Calculated properties

At the DFT-r2SCAN level, CaFe2Ge2 (C2/m) shows a K0 of 82 GPa.